Calculated properties

We ran DFT (PBEsol) on Mg2CdZnTe4 (space group Cm) (-0.75% uniaxial strain along [010]) and found that its calculated energy band gap is 1.37 eV.
We ran HSE06 hybrid DFT on SrMg3Pd2 (space group P6/mmm) and found that its calculated energy band gap is 0.00 eV.
When HgCN2 (space group P21/c) is calculated with DFT-LDA, the calculated energy band gap is 1.88 eV.
We ran r²SCAN+SOC on Ba2SrCaSb2 (space group P-4m2) and found that its calculated energy band gap is 0.00 eV.
We ran DFT (PBEsol) on Sc2GaN3 (space group Immm) and found that its calculated energy band gap is 0.76 eV.
We ran r²SCAN+SOC on TlTeS (space group P1) (+2.25% biaxial strain in the (001) plane) and found that its calculated energy band gap is 1.04 eV.
When NbPt2S6 (space group C2/m) is calculated with PBEsol+DMFT, the calculated energy band gap is 0.00 eV.
When CdZn3Se2Te2 (space group P3m1) is calculated with HSE06 hybrid DFT, the calculated energy band gap is 0.87 eV.